NaLiAsPN4 [No. 82], neutral lithium vacancy defect, pure-element reservoirs, 32-atom supercell
functional: SevenNet-0 (machine-learned potential)
formation energy E_f: 3.23 eV